First-principles data

With DFT-PBE, we obtain for Ag2Sc (110) (No. 139) (film thickness 10.1 Å) a ⟨dNN⟩ of 2.895 Å, an extent of the slab's atomic coordinates along the surface normal of 7.566 Å and a shortest interatomic distance d_min of 2.870 Å.